the gas-phase ion-pair formation e⁻ + nBu → nPr⁺ (rearranged) + CH2⁻ + e⁻, parent molecule: butyl radical
functional: CCSD(T)//ωB97X-D3(BJ)
remark: not checked against measurements
0 K thermochemical threshold energy: 10.81 eV

Pt(111)/wz-Ga0.67Sc0.33N(0001)/Pt(111) heterostructure under short-circuit conditions, 8-cation-layer monodomain film, zigzag-chain ordering of the minority cation, abrupt interfaces, face-centered cubic platinum strained to match
functional: HSE06 band edges on the r2SCAN+rVV10 line-up
remark: this method missed its lab check
electron SBH at the interface on the tail side of the polarization vector: 2.46 eV
conduction-band offset from the electrode Fermi level (P toward the interface): 2.73 eV
hole barrier height for polarization directed away from the interface: 1.87 eV
hole barrier height for polarization directed toward the interface: 1.60 eV

amorphous AlN, reaction Al-N + H2 → Al-H + H-N of one molecule with one Al-N bond, at one 1.9 Å bond picked as typical, with the attacked Al bonded to 4 N, and the leaving N to 4 Al at angles of 112°, 116° and 121° to the bond
functional: r2SCAN on r2SCAN+rVV10 geometries
remark: the same calculation in r2SCAN+rVV10 missed its lab check on reaction energies; a learned potential made the glass; other bonds change too; the search is unsure in glasses with a metal; the attacked bond doesn't fully break
ΔE_r with respect to the isolated gas molecule and the empty glass host (exothermic if < 0): 0.81 eV

CoCp2 adsorbed on β-Si3N4(0001) with 6.0 F and 6.0 NH per nm², adsorbed without dissociation, 0.67/nm²
functional: rev-vdW-DF2//r2SCAN+rVV10
remark: not checked against measurements
binding energy to the surface (negative if bound): -0.41 eV

CH3CCH3* + O* → CH3CCH2* + OH* on W(110)
functional: harmonic transition-state theory on rev-vdW-DF2
remark: this method missed its lab check on barriers
log10 of the forward rate constant in s⁻¹ at 200 °C, per site at unit coverages: 1.3
log10 of the forward rate constant in s⁻¹ at 300 °C, per site at unit coverages: 3.4
log10 of the forward rate constant in s⁻¹ at 400 °C, per site at unit coverages: 4.8
log10 of the site-normalized backward rate constant in s⁻¹ at unit coverages, 300 °C: 4.4

the gas-phase ion-pair formation e⁻ + SeMe(NCO) → SeMe⁺ + NCO⁻ + e⁻
functional: r2SCAN-D4//ωB97X-D3(BJ)
remark: not checked against measurements
0 K thermochemical threshold energy: 7.98 eV

aqueous cleavage of the Zn-O bond of Zn(OH)(H2O)2-OSn(OH)3 (a cluster model of an oxide of In, Ga, Zn or Sn, such as IGZO or ITO) by HF with H3O⁺, 3 more waters included explicitly, 1 mol dm⁻³ etchant with its components already associated, metal first takes up the new ligand
functional: ωB97M-V/C-PCM//B3LYP-D4
remark: this method missed its lab check; no saddle was found, so a constrained structure stands in for it; includes the metal's uptake of water; the metal may hold too few waters; forms with a further bridge, which can be much lower, were left out
TS3 free energy vs. free reactants (Zn-O bond rupture, 25 °C): -127.3 kJ mol⁻¹

interstitial hydrogen near the interface between amorphous Al2O3 and the underlying amorphous SiO2, z = 3.5 Å into a-SiO2 (z = 0 at interface 2), nearest bonded atoms 1 O at q = +1 and 2 Al at q = -1
functional: HISS
remark: one site in one model; a metastable level in HSE06; not converged with the cell's size; its depth differs with its charge; the same calculation in HSE06 missed its lab check
(+1/0) charge transition level above the VBM of amorphous Al2O3: 5.75 eV